First-principles data

With HISS, we obtain for Cl on O's site in amorphous InGaZnO4 of low density (5.53 g/cm³) (remark: a learned potential made the glass; not checked against measurements; some of its traps are shallow in r2SCAN, and may ionise in a larger cell) a standard deviation of the ε(+1/-1) transition level across defect sites of 0.10 eV.